Simulation summary

According to DFT (r2SCAN), CaRhAl11 in C2/m has a volume-normalized absorption cross section of a small nanosphere in water (400–700 nm) of 8.2 μm²/μm³ and a volume-normalized absorption cross section of a small nanosphere in water (700–1350 nm) of 2.3 μm²/μm³. At the r2SCAN+rVV10 level, CdZnSe2 in Pmn21 shows a Cd 4d orbital occupancy per atom of 10, a band center ε_4d − E_VBM of occupied Cd states of -8.00 eV, a Zn 3d orbital occupancy per atom of 10, a band center ε_3d − E_VBM of occupied Zn states of -6.47 eV, a Se 4p orbital occupancy per atom of 5.2 and a band center ε_4p − E_VBM of occupied Se states of -2.34 eV. At the r2SCAN+U level, CaV(CO3)2 in R-3 shows a principal component of the electric field gradient at the calcium site of -1.61 ×10²¹ V/m², a Ca quadrupolar asymmetry parameter ηQ of 0.00, a magnitude of e²qQ/h at the Ca site of 1.58 MHz, a highest zero-field quadrupole resonance frequency of the Ca nuclei of 0.340 MHz, a principal component of the electric field gradient at the vanadium site of -0.03 ×10²¹ V/m² and a V quadrupolar asymmetry parameter ηQ of 0.00. At the r2SCAN+U level, Ag2FeNpO6 in C2/m shows an energy above the hull (EAH) of 82 meV/atom and a density of 8.15 g/cm³. According to DFT (r2SCAN), La2SiO4(CO3) in P-1 has a B/G of 2.43, a longitudinal elastic wave velocity (vl) of 5.87 km/s, a transverse speed of sound of 3.02 km/s, a Debye sound velocity vD of 3.39 km/s, a Debye temperature TD of 430 K and a minimum phonon thermal conductivity of 1.2 W/mK. At the DFT (r2SCAN) level, BaPt3Ga5 in Cmcm shows a principal component of the electric field gradient at the barium site of 0.54 ×10²¹ V/m², a Ba quadrupolar asymmetry parameter ηQ of 0.88, a magnitude of e²qQ/h at the Ba site of 3.09 MHz and a highest zero-field quadrupole resonance frequency of the Ba nuclei of 1.73 MHz. At the DFT (r2SCAN) level, TiPtZn in Cmcm shows an elastic stiffness constant C44 of 21.4 GPa, an elastic stiffness constant C55 of 81.0 GPa and an elastic stiffness constant C66 of 81.0 GPa. According to DFT (r2SCAN), CeSi5 in Immm has a Bader volume averaged over Ce sites of 19.1 Å^3 and a Bader volume averaged over Si sites of 17.2 Å^3.